DFT results

- titanium disilicide (No. 180), C40 structure, (0001)[-12-10] shear, all other stress components relaxed: DFT (r2SCAN) strain perpendicular to the slip plane at a shear strain of 1.4% 0.0 %, strain perpendicular to the slip plane at a shear strain of 3.5% 0.0 %, strain perpendicular to the slip plane at a shear strain of 7% 0.0 %, strain perpendicular to the slip plane at a shear strain of 10.5% -0.1 %, strain perpendicular to the slip plane at a shear strain of 14% -0.3 %, strain perpendicular to the slip plane at a shear strain of 17.5% -0.6 %
- GaAs (F-43m), ordered alloy with Bi on 1 of 8 As sites, neutral Ga8As7Bi cell of symmetry F-43m, in shear on (111) along [11-2], other stresses relaxed: DFT (r2SCAN) strain perpendicular to the slip plane at a shear strain of 1.4% 0.0 %, strain perpendicular to the slip plane at a shear strain of 3.5% 0.0 %, strain perpendicular to the slip plane at a shear strain of 7% 0.1 %, strain perpendicular to the slip plane at a shear strain of 10.5% 0.2 %, strain perpendicular to the slip plane at a shear strain of 14% 0.2 %, strain perpendicular to the slip plane at a shear strain of 17.5% 0.3 %
- niobium nitride (No. 225), (110)[1-10] shear with a fixed superimposed hydrostatic pressure of 8 GPa, other stresses relaxed to their hydrostatic values, stress and strain in excess of the hydrostatic preload: DFT (r2SCAN) (remark: in r2SCAN the structure is unstable, or nearly so, even before it's strained) strain perpendicular to the slip plane at a shear strain of 19.2% 9.8 %, strain perpendicular to the slip plane at a shear strain of 21% 15.2 %
- cadmium telluride (No. 216), sheared along [1-10] on (110), cell otherwise free to relax: DFT (r2SCAN) (remark: past the first instability in r2SCAN) strain perpendicular to the slip plane at a shear strain of 49% -11.4 %, strain perpendicular to the slip plane at a shear strain of 52.5% -12.0 %, strain perpendicular to the slip plane at a shear strain of 56% -12.4 %, strain perpendicular to the slip plane at a shear strain of 59.5% -12.5 %, strain perpendicular to the slip plane at a shear strain of 61.3% -12.3 %, strain perpendicular to the slip plane at a shear strain of 63% -12.0 %